Relaxed structures from a DFT study of interstitial O near the interface of Al2O3 on Al0.25Ga0.75N(0001)

They can include metastable forms and reference structures, such as a clean host or a free molecule. Learned potentials proposed many of the starting structures, and made any amorphous part.

A periodic cell (Al71Ga56H4N75O80), relaxed in HSE06:
286
Lattice="11.4785 0 0 -0.4415 11.47 0 -0.3357 -0.4538 23.5157" pbc="T T T"
N 3.49 0.896 0.015
N 5.562 3.191 0.029
N 2.522 4.009 0.113
N 10.949 4.813 0.091
N 7.837 5.519 0.051
N 0.797 10.103 0.065
N 0.361 1.684 0.184
N 8.718 2.413 0.154
N 4.703 6.303 0.195
N 6.914 8.611 0.181
N 6.534 0.179 0.326
N 1.73 7.096 0.276
N 10.037 7.856 0.322
N 3.942 9.343 0.253
N 9.108 10.933 0.332
Al 5.169 1.472 0.725
Ga 2.181 2.19 0.72
Ga 10.492 3.022 0.713
Ga 7.33 3.747 0.652
Ga 4.309 4.479 0.758
Ga 1.216 5.269 0.794
Ga 9.569 6.008 0.795
Ga 6.528 6.782 0.768
Al 3.481 7.586 0.841
Ga 2.56 10.637 0.759
Ga 10.951 11.35 0.81
Al 8.281 0.73 0.884
Ga 0.351 8.365 0.851
Ga 8.661 9.1 0.896
Al 5.659 9.85 0.861
N 7.362 3.778 2.635
N 5.17 1.408 2.676
N 2.152 2.181 2.696
N 10.536 2.991 2.656
N 4.302 4.509 2.718
N 1.237 5.32 2.747
N 6.503 6.828 2.721
N 3.391 7.577 2.728
N 5.652 9.911 2.748
N 2.542 10.684 2.721
N 8.244 0.708 2.78
N 9.609 6.019 2.751
N 0.387 8.322 2.792
N 8.715 9.094 2.812
N 10.937 11.381 2.755
Ga 8.726 2.54 3.224
Al 6.499 0.199 3.342
Al 3.438 0.944 3.337
Ga 0.36 1.713 3.343
Ga 5.626 3.215 3.303
Ga 2.539 3.991 3.338
Ga 7.818 5.544 3.335
Ga 4.742 6.3 3.345
Ga 3.856 9.38 3.34
Ga 10.954 4.756 3.381
Al 1.677 7.059 3.37
Ga 10.066 7.809 3.376
Ga 6.941 8.596 3.404
Ga 0.8 10.129 3.402
Ga 9.158 10.888 3.4
N 8.785 2.991 5.091
N 6.491 0.158 5.25
N 3.408 0.905 5.257
N 0.314 1.734 5.299
N 5.611 3.231 5.265
N 2.537 3.987 5.293
N 10.987 4.749 5.341
N 7.79 5.66 5.285
N 4.781 6.329 5.307
N 1.671 7.058 5.269
N 10.053 7.808 5.326
N 3.81 9.39 5.293
N 0.813 10.142 5.349
N 9.189 10.728 5.346
N 6.969 8.591 5.361
Ga 5.173 1.443 5.913
Ga 2.095 2.201 5.938
Ga 7.314 3.896 5.893
Ga 4.295 4.521 5.888
Ga 9.616 6.008 5.913
Al 6.503 6.851 5.913
Ga 3.416 7.589 5.918
Ga 0.347 8.335 5.938
Al 8.751 9.005 5.938
Ga 5.574 9.843 5.925
Al 2.536 10.643 5.928
Ga 11.368 -0.066 5.968
O 9.042 1.912 6.019
Al 10.551 3.008 5.964
Ga 1.244 5.284 5.958
Ga 8.197 0.286 6.087
N 7.437 3.69 7.822
N 4.274 4.49 7.83
N 6.53 6.799 7.801
N 8.755 9.059 7.837
N 2.563 10.605 7.83
N -0.07 -0.049 7.928
N 5.165 1.432 7.862
N 2.066 2.226 7.92
N 10.551 2.942 7.886
N 1.268 5.237 7.936
N 9.622 5.997 7.86
N 3.431 7.619 7.872
N 0.347 8.314 7.89
N 5.566 9.851 7.874
N 8.248 0.566 7.999
Al 8.765 2.397 8.347
Ga 5.634 3.226 8.434
Ga 4.756 6.293 8.418
Ga 3.392 0.921 8.514
Al 0.338 1.694 8.55
Al 2.576 3.969 8.482
Ga 10.924 4.727 8.524
Ga 7.848 5.509 8.463
Ga 1.682 7.056 8.517
Ga 10.063 7.768 8.515
Ga 6.958 8.604 8.452
Al 3.842 9.367 8.483
Ga 0.805 10.095 8.54
Ga 6.458 0.153 8.569
Ga 9.216 10.826 8.559
N 8.779 2.457 10.276
N 4.77 6.272 10.336
N 5.606 3.261 10.369
N 2.655 3.974 10.393
N 7.814 5.523 10.411
N 6.939 8.689 10.385
N 3.852 9.405 10.379
N 6.445 0.193 10.515
N 3.365 0.887 10.484
N 0.307 1.672 10.5
N 10.881 4.701 10.491
N 1.696 7.025 10.49
N 10.064 7.747 10.462
N 0.853 10.038 10.508
N 9.228 10.86 10.489
Ga 7.418 3.691 10.892
Ga 1.239 5.196 10.899
Ga 8.291 0.695 11.034
Ga 5.116 1.512 11.043
Al 10.449 2.924 11.016
Al 4.389 4.554 10.983
Ga 6.507 6.85 10.964
Ga 3.497 7.587 10.983
Ga 8.749 9.088 11.022
Al 5.592 9.89 11.011
Ga 2.083 2.226 11.07
Al 2.554 10.597 11.118
Ga -0.05 -0.189 11.201
Ga 9.539 5.998 11.179
Ga 0.341 8.249 11.153
H 8.363 0.779 12.574
O 7.338 3.352 12.733
O 4.744 4.755 12.747
O 1.168 4.984 12.728
O 6.606 7.333 12.729
O 5.336 9.881 12.746
O 3.881 7.461 12.783
O 9.074 8.944 12.839
O 4.731 2.026 12.853
O 10.401 2.971 12.851
O 2.597 10.782 12.916
O 1.873 2.421 12.992
O 9.004 6.102 13.011
O -0.232 10.716 13.001
O 0.241 7.867 13.056
Al 5.696 3.382 13.618
Al 8.161 7.631 13.568
Al 8.758 2.833 13.734
Al 0.505 3.556 13.661
Al 5.325 8.271 13.705
Al 3.995 6.019 13.806
Al 0.841 6.364 13.791
Al 4.169 10.714 13.84
Al 3.321 2.165 13.99
Al 10.582 9.183 13.955
Al 1.143 11.149 14.199
O 8.691 1.269 14.625
O -0.365 5.344 14.594
O 2.412 6.165 14.657
O 5.543 0.39 14.814
O 4.147 3.539 14.845
Al 9.334 5.692 14.796
O 6.969 8.548 14.76
O 5.109 6.761 14.921
O 4.245 9.289 14.876
O 3.098 0.692 15.002
O 9.021 3.941 15.04
O 9.601 7.59 14.994
O 0.44 0.791 15.071
O 6.688 2.905 15.076
O 0.754 9.643 15.13
O 9.482 10.185 15.123
Al 10.167 0.438 15.265
Al 7.045 1.076 15.429
O 0.839 3.343 15.396
O 7.527 5.844 15.531
Al 8.011 9.531 15.842
Al 6.514 7.227 16.014
Al 7.503 4.129 16.175
Al -0.116 4.734 16.325
Al 4.514 0.75 16.353
Al 2.358 6.345 16.425
O 7.272 11 16.404
Al 0.549 1.925 16.556
Al 4.355 3.859 16.588
Al 4.03 9.023 16.565
O 2.514 8.095 16.742
O 10.31 1.281 16.782
O 9.75 5.679 16.814
Al 0.991 9.105 16.777
O 0.742 6.133 16.869
Al 9.649 7.462 16.909
O 6.155 1.33 17.027
O 7.99 8.163 16.982
O 3.822 2.264 17.136
O 5.933 4.414 17.23
O 5.311 7.94 17.226
O 3.272 5.112 17.294
O 10.808 8.771 17.302
O 3.952 10.658 17.299
O -0.206 3.41 17.552
O 8.489 3.7 17.664
Al 7.165 0.282 17.923
O 1.508 1.332 18.001
Al 9.61 2.383 17.95
O 1.561 9.807 18.363
O 8.485 1.102 18.646
Al 9.08 5.241 18.554
Al 3.263 2.238 18.812
O 9.725 7.102 18.853
Al 5.062 7.588 18.949
Al 10.281 9.219 18.97
Al 1.52 -0.081 19.101
Al 5.886 4.55 19.05
O 5.9 10.709 19.086
O 2.103 3.594 19.214
Al 2.922 5.223 19.242
O 8.683 10.019 19.215
Al 4.081 10.573 19.213
O -0.635 10.93 19.183
Al 0.276 3.359 19.333
O 4.645 5.925 19.306
O 3.736 8.736 19.263
O 1.679 6.567 19.356
O 3.394 0.527 19.468
O 10.548 2.064 19.48
O 4.782 3.199 19.529
O 10.639 4.838 19.505
Al 1.937 8.37 19.526
Al 9.841 0.395 19.565
O 7.524 5.125 19.569
Al -0.189 6.576 19.687
Al 7.106 9.611 19.726
O 6.485 8.024 19.812
O 0.109 8.431 19.954
O 1.579 -0.34 21.019
O 6.701 2.006 21.226
O 0.539 3.526 21.213
O 3.037 5.042 21.17
O 3.976 10.535 21.189
O 9.279 0.533 21.29
O 2.039 8.594 21.345
O 3.393 2.205 21.42
Al 5.212 2.862 21.414
O 5.785 4.686 21.416
O 10.805 6.297 21.449
Al 3.177 0.38 21.546
O 8.92 3.772 21.471
Al 7.581 5.058 21.506
O 7.228 9.685 21.496
O 8.01 6.857 21.598
O 4.812 7.566 21.596
O 10.017 9.208 21.627
Al 0.467 9.526 21.629
Al 2.23 3.559 21.744
Al 10.582 4.473 21.688
Al 8.319 2.045 21.77
Al 4.459 5.819 21.843
Al 6.615 8.003 21.754
Al 3.661 8.929 21.901
Al 9.621 7.469 22.011
Al 8.739 10.403 22.027
H 0.033 1.191 22.681
H 6.232 -0.294 22.817
H 1.362 6.669 22.773

A periodic cell (Al71Ga56H4N75O80, charge -1, net moment 1 μB), relaxed in HSE06:
286
Lattice="11.4785 0 0 -0.4415 11.47 0 -0.3357 -0.4538 23.5157" pbc="T T T"
N 3.499 0.874 0.011
N 5.584 3.17 0.032
N 8.733 2.381 0.132
N 2.539 3.987 0.117
N 10.964 4.794 0.085
N 7.849 5.482 0.06
N 0.81 10.077 0.059
N 0.381 1.659 0.162
N 4.716 6.279 0.202
N 6.928 8.581 0.175
N 3.95 9.315 0.247
N 6.524 0.144 0.275
N 1.742 7.073 0.276
N 10.051 7.827 0.313
N 9.135 10.894 0.293
Al 5.181 1.448 0.723
Ga 2.191 2.166 0.73
Ga 10.512 2.993 0.696
Ga 7.359 3.705 0.677
Al 8.281 0.675 0.818
Ga 4.327 4.453 0.772
Ga 1.229 5.245 0.8
Ga 9.581 5.983 0.804
Ga 6.544 6.753 0.779
Al 3.491 7.562 0.849
Ga 2.572 10.613 0.761
Ga 10.964 11.331 0.805
Ga 0.36 8.34 0.856
Ga 8.678 9.076 0.891
Al 5.669 9.822 0.853
N 10.563 2.965 2.62
N 8.227 0.604 2.666
N 5.182 1.39 2.665
N 2.167 2.155 2.696
N 7.413 3.707 2.683
N 4.328 4.478 2.73
N 1.251 5.293 2.746
N 6.521 6.787 2.727
N 3.399 7.55 2.732
N 5.655 9.873 2.734
N 2.557 10.66 2.719
N 10.954 11.362 2.743
N 9.611 5.989 2.754
N 0.393 8.293 2.793
N 8.732 9.06 2.801
Ga 8.768 2.413 3.199
Al 6.511 0.166 3.316
Al 3.455 0.923 3.341
Ga 5.657 3.185 3.331
Ga 2.554 3.961 3.344
Ga 3.87 9.355 3.349
Ga 0.366 1.692 3.376
Ga 10.957 4.718 3.366
Ga 7.83 5.492 3.365
Ga 4.755 6.276 3.357
Al 1.683 7.031 3.376
Ga 10.068 7.776 3.395
Ga 6.959 8.571 3.398
Ga 0.81 10.105 3.4
Ga 9.169 10.867 3.39
N 9.224 1.914 4.937
N 6.53 0.172 5.219
N 3.453 0.886 5.257
N 0.416 1.696 5.327
N 5.637 3.229 5.294
N 2.546 3.969 5.293
N 10.95 4.674 5.31
N 7.763 5.629 5.303
N 4.784 6.322 5.316
N 1.67 7.023 5.272
N 10.042 7.766 5.343
N 6.983 8.588 5.348
N 3.846 9.38 5.298
N 0.848 10.101 5.341
N 9.234 10.706 5.333
Ga -0.067 -0.091 5.95
Ga 8.33 0.554 5.887
Ga 5.21 1.43 5.916
Ga 4.282 4.521 5.905
Ga 1.212 5.238 5.943
Ga 9.595 5.94 5.937
Al 6.503 6.868 5.918
Ga 3.418 7.585 5.922
Ga 0.343 8.306 5.933
Al 8.755 9.018 5.939
Ga 5.63 9.882 5.913
Al 2.564 10.627 5.923
Ga 2.145 2.177 5.965
Al 10.512 2.905 5.965
Ga 7.2 3.977 6.12
O 8.822 3.28 6.461
N 8.301 0.734 7.833
N 4.205 4.533 7.844
N 6.505 6.87 7.809
N 8.754 9.101 7.838
N 2.572 10.605 7.827
N -0.034 -0.06 7.918
N 5.166 1.462 7.867
N 2.113 2.217 7.945
N 10.666 2.888 7.947
N 1.244 5.247 7.924
N 9.596 5.996 7.884
N 3.428 7.643 7.877
N 0.344 8.309 7.886
N 5.586 9.916 7.864
N 7.203 3.852 8.072
Al 8.749 2.591 8.236
Ga 4.745 6.316 8.427
Ga 6.956 8.661 8.448
Ga 6.533 0.235 8.495
Ga 3.42 0.909 8.521
Ga 5.497 3.258 8.532
Al 2.536 3.981 8.491
Ga 10.916 4.707 8.511
Ga 7.801 5.601 8.534
Ga 1.678 7.057 8.507
Ga 10.054 7.784 8.505
Al 3.866 9.393 8.472
Ga 0.812 10.085 8.53
Ga 9.205 10.916 8.479
Al 0.392 1.665 8.574
N 8.77 2.522 10.236
N 2.631 3.991 10.407
N 4.759 6.288 10.353
N 6.933 8.722 10.387
N 3.861 9.427 10.373
N 9.219 10.903 10.434
N 6.478 0.229 10.467
N 3.376 0.887 10.497
N 0.322 1.669 10.526
N 5.547 3.272 10.455
N 10.871 4.728 10.493
N 7.799 5.583 10.471
N 1.692 7.038 10.489
N 10.057 7.776 10.458
N 0.853 10.045 10.504
Ga 7.392 3.725 10.862
Ga 1.219 5.212 10.901
Ga 8.309 0.762 10.987
Al 10.444 2.941 10.981
Al 4.353 4.58 11.02
Ga 6.489 6.894 10.98
Ga 3.49 7.613 10.976
Ga 8.747 9.132 10.991
Al 5.599 9.936 10.995
Ga 5.125 1.507 11.057
Ga 2.092 2.229 11.074
Ga 0.336 8.263 11.141
Al 2.551 10.603 11.113
Ga -0.057 -0.179 11.181
Ga 9.535 6.027 11.185
H 8.402 0.849 12.532
O 7.33 3.376 12.728
O 1.156 4.989 12.736
O 6.587 7.377 12.743
O 5.319 9.933 12.738
O 10.406 2.982 12.838
O 4.714 4.772 12.783
O 3.868 7.497 12.785
O 9.064 8.976 12.822
O 4.745 1.999 12.883
O 2.579 10.786 12.913
O 1.89 2.422 13.002
O 8.997 6.139 13.022
O -0.245 10.721 12.993
O 0.231 7.877 13.052
Al 5.696 3.385 13.616
Al 0.514 3.538 13.64
Al 8.152 7.669 13.558
Al 8.76 2.848 13.708
Al 5.312 8.317 13.7
Al 3.985 6.061 13.812
Al 0.831 6.375 13.787
Al 4.15 10.757 13.848
Al 10.572 9.195 13.939
Al 3.332 2.157 14.001
Al 1.14 11.143 14.182
O 8.697 1.288 14.62
O -0.375 5.393 14.616
O 2.401 6.18 14.663
O 5.563 0.39 14.837
Al 9.323 5.716 14.789
O 6.966 8.578 14.767
O 4.149 3.52 14.861
O 5.099 6.799 14.925
O 4.232 9.318 14.874
O 3.123 0.668 14.998
O 9.017 3.96 15.023
O 9.582 7.62 14.999
O 0.452 0.8 15.06
O 6.688 2.913 15.083
O 0.755 9.648 15.129
O 9.488 10.201 15.117
Al 10.174 0.452 15.247
Al 7.059 1.093 15.437
O 0.819 3.352 15.384
O 7.518 5.857 15.542
Al 8.023 9.545 15.844
Al 6.512 7.248 16.008
Al 7.508 4.137 16.17
Al -0.127 4.739 16.32
Al 4.534 0.746 16.363
Al 2.352 6.337 16.434
O 7.291 11.015 16.41
Al 0.552 1.928 16.55
Al 4.365 3.849 16.593
Al 4.028 9.022 16.56
O 2.513 8.09 16.741
O 10.317 1.279 16.774
O 9.741 5.691 16.82
Al 0.992 9.11 16.774
O 0.746 6.111 16.909
Al 9.641 7.473 16.91
O 6.168 1.336 17.044
O 7.987 8.181 16.991
O 3.829 2.253 17.143
O 5.941 4.406 17.236
O 5.312 7.947 17.227
O 3.282 5.106 17.291
O 10.812 8.769 17.303
O 3.965 10.653 17.305
O -0.202 3.405 17.546
O 8.501 3.696 17.655
Al 7.177 0.281 17.931
Al 9.621 2.381 17.946
O 1.508 1.321 17.993
O 1.575 9.805 18.357
O 8.498 1.102 18.648
Al 9.085 5.237 18.553
Al 3.281 2.231 18.822
O 9.731 7.11 18.862
Al 5.069 7.576 18.946
Al 10.289 9.199 18.98
Al 1.529 -0.088 19.097
Al 5.897 4.539 19.054
O 5.913 10.697 19.087
O 2.115 3.584 19.204
Al 2.937 5.21 19.243
O 8.692 10.012 19.21
Al 4.092 10.563 19.214
O -0.624 10.915 19.184
Al 0.288 3.355 19.325
O 4.657 5.912 19.3
O 3.747 8.726 19.261
O 1.703 6.554 19.36
O 3.402 0.518 19.466
O 10.564 2.056 19.474
O 4.791 3.19 19.533
O 10.649 4.833 19.489
Al 1.953 8.36 19.519
Al 9.855 0.386 19.556
O 7.536 5.109 19.571
Al -0.171 6.564 19.674
Al 7.117 9.588 19.713
O 6.498 8.001 19.803
O 0.135 8.415 19.938
O 1.59 -0.357 21.015
O 6.716 2 21.208
O 0.556 3.52 21.204
O 3.053 5.023 21.171
O 3.985 10.519 21.184
O 9.291 0.513 21.276
O 2.054 8.579 21.338
O 3.406 2.19 21.42
Al 5.228 2.848 21.425
O 5.796 4.673 21.416
O 10.825 6.281 21.437
O 8.939 3.756 21.462
Al 7.594 5.032 21.515
O 7.245 9.656 21.482
Al 3.185 0.363 21.552
O 8.023 6.829 21.597
O 4.824 7.546 21.59
O 10.036 9.175 21.595
Al 0.485 9.505 21.629
Al 10.599 4.461 21.692
Al 8.333 2.028 21.758
Al 2.244 3.544 21.754
Al 6.629 7.978 21.752
Al 4.47 5.801 21.854
Al 3.673 8.91 21.901
Al 9.636 7.442 22.005
Al 8.762 10.373 21.997
H 0.065 1.159 22.66
H 6.179 -0.335 22.767
H 1.374 6.647 22.774

A periodic cell (Al71Ga56H4N75O80, charge -2), relaxed in HSE06:
286
Lattice="11.4785 0 0 -0.4415 11.47 0 -0.3357 -0.4538 23.5157" pbc="T T T"
N 7.854 5.533 0.018
N 8.725 2.398 0.117
N 2.534 3.997 0.13
N 10.954 4.787 0.144
N 0.808 10.083 0.059
N 0.347 1.685 0.218
N 4.717 6.291 0.215
N 6.923 8.613 0.19
N 6.539 0.172 0.266
N 1.745 7.077 0.301
N 10.053 7.846 0.321
N 3.958 9.335 0.269
N 9.148 10.899 0.277
Al 5.153 1.454 0.69
Ga 2.175 2.174 0.743
Ga 7.354 3.747 0.653
Al 8.305 0.696 0.84
Ga 10.45 2.993 0.799
Ga 4.334 4.454 0.796
Ga 1.228 5.247 0.84
Ga 9.572 6.004 0.822
Ga 6.546 6.781 0.795
Ga 2.571 10.63 0.772
Ga 10.962 11.336 0.818
Al 3.498 7.577 0.876
Ga 0.363 8.351 0.869
Ga 8.676 9.1 0.906
Al 5.676 9.875 0.897
N 5.037 1.372 2.543
N 7.415 3.857 2.565
N 8.354 0.57 2.654
N 2.114 2.175 2.711
N 10.475 2.96 2.737
N 4.323 4.484 2.744
N 6.513 6.84 2.744
N 2.539 10.651 2.726
N 1.237 5.297 2.782
N 9.629 6.025 2.769
N 3.403 7.567 2.755
N 0.398 8.301 2.806
N 8.738 9.061 2.82
N 5.671 9.945 2.776
N 10.977 11.356 2.756
Al 3.423 0.931 3.312
Ga 7.83 5.531 3.34
Al 6.547 0.338 3.408
Ga 0.331 1.701 3.369
Ga 8.601 2.43 3.391
Ga 5.699 3.139 3.353
Ga 2.562 3.969 3.363
Ga 10.932 4.723 3.395
Ga 4.757 6.274 3.368
Al 1.687 7.041 3.389
Ga 10.075 7.798 3.397
Ga 6.943 8.62 3.42
Ga 3.897 9.39 3.363
Ga 0.819 10.108 3.412
Ga 9.188 10.864 3.383
O 6.915 1.932 4.085
N 3.42 0.897 5.249
N 0.34 1.717 5.337
N 2.512 3.991 5.322
N 7.805 5.521 5.308
N 4.774 6.34 5.334
N 1.653 7.037 5.292
N 3.819 9.37 5.32
N 6.496 0.017 5.381
N 8.882 2.49 5.435
N 5.53 3.322 5.419
N 10.93 4.715 5.362
N 10.033 7.83 5.353
N 6.995 8.521 5.378
N 0.828 10.126 5.363
N 9.177 10.828 5.352
Ga 8.257 0.689 5.905
Ga 5.234 1.441 5.864
Ga 2.125 2.187 5.943
Ga 7.391 3.677 5.888
Ga 9.586 6.009 5.922
Al 6.529 6.774 5.912
Ga 3.411 7.588 5.925
Ga 0.341 8.33 5.944
Al 8.727 9.082 5.934
Al 2.562 10.641 5.926
Ga 11.382 -0.079 5.962
Al 10.554 2.963 5.991
Ga 4.258 4.561 5.955
Ga 1.205 5.261 5.959
Ga 5.615 9.782 5.976
N 6.529 6.792 7.815
N 8.751 9.091 7.843
N 2.569 10.605 7.84
N -0.055 -0.053 7.935
N 8.289 0.692 7.907
N 5.164 1.438 7.868
N 2.069 2.226 7.941
N 10.532 2.91 7.911
N 7.436 3.694 7.889
N 4.239 4.522 7.905
N 9.613 6.007 7.877
N 3.421 7.622 7.893
N 0.346 8.314 7.903
N 5.575 9.831 7.933
N 1.243 5.23 7.952
Al 8.754 2.443 8.438
Ga 5.619 3.236 8.416
Ga 4.753 6.309 8.438
Ga 6.502 0.178 8.484
Ga 3.411 0.922 8.505
Al 2.558 3.97 8.502
Ga 10.905 4.722 8.52
Ga 7.835 5.503 8.464
Ga 1.675 7.05 8.518
Ga 10.054 7.788 8.504
Ga 6.966 8.596 8.457
Al 3.845 9.371 8.494
Ga 0.811 10.096 8.535
Ga 9.192 10.885 8.496
Al 0.345 1.683 8.554
N 8.78 2.467 10.343
N 5.599 3.268 10.38
N 2.643 3.975 10.418
N 7.811 5.532 10.428
N 4.77 6.285 10.363
N 6.947 8.687 10.398
N 3.845 9.409 10.395
N 6.463 0.199 10.472
N 3.37 0.885 10.492
N 0.309 1.674 10.514
N 10.873 4.7 10.499
N 1.693 7.023 10.503
N 10.064 7.754 10.463
N 0.852 10.04 10.513
N 9.22 10.877 10.456
Ga 7.403 3.705 10.902
Ga 1.229 5.196 10.903
Ga 8.283 0.687 11.043
Ga 5.129 1.51 11.015
Al 10.457 2.927 11.036
Al 4.383 4.557 10.984
Ga 6.509 6.859 10.971
Ga 3.493 7.595 10.988
Ga 8.753 9.104 11.002
Al 5.597 9.903 10.985
Ga 2.09 2.221 11.069
Ga 0.339 8.253 11.146
Al 2.552 10.601 11.119
Ga -0.058 -0.189 11.182
Ga 9.535 6.006 11.174
H 8.333 0.728 12.587
O 7.336 3.365 12.75
O 1.153 4.978 12.736
O 6.605 7.333 12.742
O 5.341 9.895 12.734
O 4.731 4.753 12.761
O 3.878 7.477 12.793
O 9.076 8.956 12.83
O 4.744 2.014 12.853
O 10.41 2.967 12.873
O 2.596 10.787 12.923
O 1.885 2.413 13
O 9.007 6.112 13.018
O -0.236 10.718 12.996
O 0.239 7.869 13.061
Al 5.695 3.377 13.623
Al 8.165 7.645 13.561
Al 8.758 2.846 13.742
Al 0.522 3.537 13.661
Al 5.329 8.284 13.698
Al 3.997 6.032 13.806
Al 0.836 6.363 13.792
Al 4.177 10.723 13.833
Al 10.582 9.191 13.945
Al 3.337 2.153 13.99
Al 1.144 11.152 14.192
O 8.691 1.278 14.624
O -0.37 5.367 14.612
O 2.412 6.161 14.655
O 5.545 0.395 14.821
Al 9.331 5.704 14.802
O 6.973 8.558 14.759
O 4.159 3.515 14.861
O 5.109 6.77 14.923
O 4.255 9.3 14.873
O 3.099 0.692 15.012
O 9.022 3.952 15.047
O 9.591 7.604 14.996
O 0.44 0.802 15.052
O 6.694 2.907 15.087
O 0.755 9.652 15.131
O 9.485 10.194 15.116
Al 10.171 0.446 15.252
Al 7.046 1.081 15.434
O 0.845 3.35 15.395
O 7.524 5.846 15.542
Al 8.018 9.535 15.84
Al 6.516 7.235 16.011
Al 7.503 4.132 16.188
Al -0.115 4.738 16.328
Al 4.512 0.75 16.364
Al 2.363 6.338 16.425
O 7.275 11.003 16.4
Al 0.556 1.923 16.552
Al 4.366 3.847 16.604
Al 4.032 9.023 16.563
O 2.518 8.091 16.722
O 10.314 1.282 16.77
O 9.749 5.693 16.817
Al 0.993 9.103 16.776
O 0.75 6.13 16.879
Al 9.648 7.472 16.914
O 6.159 1.327 17.034
O 7.989 8.17 16.982
O 3.827 2.257 17.16
O 5.943 4.405 17.248
O 5.316 7.943 17.221
O 3.28 5.106 17.284
O 10.81 8.774 17.299
O 3.959 10.654 17.296
O -0.201 3.402 17.541
O 8.503 3.7 17.662
Al 7.173 0.278 17.926
Al 9.625 2.385 17.945
O 1.499 1.304 17.977
O 1.573 9.797 18.353
O 8.5 1.101 18.629
Al 9.09 5.244 18.555
Al 3.296 2.244 18.854
O 9.733 7.128 18.858
Al 5.066 7.583 18.945
Al 10.279 9.19 18.987
Al 1.52 -0.094 19.085
Al 5.898 4.556 19.082
O 5.905 10.702 19.081
O 2.104 3.59 19.197
O 3.741 8.729 19.239
O 8.68 10.013 19.193
Al 4.084 10.564 19.218
O -0.635 10.91 19.166
Al 0.278 3.374 19.335
Al 2.937 5.211 19.253
O 4.648 5.923 19.286
O 10.662 4.856 19.449
O 1.702 6.555 19.358
Al 9.852 0.388 19.548
O 3.398 0.517 19.453
O 10.565 2.062 19.471
O 4.786 3.207 19.535
Al 1.954 8.36 19.529
O 7.546 5.133 19.564
Al -0.173 6.566 19.688
Al 7.11 9.597 19.718
O 6.487 8.014 19.803
O 0.139 8.411 19.94
O 1.577 -0.363 20.99
O 6.73 2.036 21.172
O 0.548 3.548 21.213
O 3.058 5.029 21.175
O 3.972 10.52 21.173
O 9.289 0.522 21.262
O 2.059 8.582 21.344
O 3.379 2.198 21.382
Al 5.233 2.863 21.445
O 5.801 4.704 21.384
O 10.81 6.271 21.448
Al 3.161 0.369 21.541
O 8.951 3.781 21.46
Al 7.603 5.069 21.519
O 7.241 9.677 21.479
O 8.025 6.872 21.58
O 4.82 7.56 21.596
O 10.036 9.183 21.574
Al 0.485 9.511 21.637
Al 8.337 2.047 21.759
Al 2.24 3.554 21.772
Al 10.598 4.459 21.768
Al 6.624 8.003 21.774
Al 4.472 5.813 21.874
Al 3.673 8.924 21.929
Al 9.635 7.457 22.017
Al 8.764 10.385 21.993
H -0.007 1.216 22.715
H 6.232 -0.325 22.761
H 1.383 6.641 22.798
N 3.124 0.426 23.483
N 5.235 2.737 23.49
